CoGa2O4 (Fd-3m): theory against experiment

Static dielectric constant. Measurements give 9.2 (spinel). Calculations give 10.4 with r2SCAN+U, with HSE06's ε∞.

Lattice constant a. Measurements give 8.323 Å (spinel). Calculations give 8.462 Å with PBE+U, 8.334 Å with PBEsol and 8.448 Å with PBE.

Band gap. In the lab it is 3.55 eV (spinel). Calculations give 1.73 eV with r2SCAN, 0.45 eV with PBEsol, 2.90 eV with r2SCANh, 1.25 eV with rSCAN, 3.57 eV with HSE06, 2.64 eV with r2SCAN+U, 0.62 eV with vdW-DF-cx, 0.78 eV with PBE, 0.76 eV with revPBE, 2.62 eV with r2SCAN+U+rVV10 and 1.35 eV with MS2.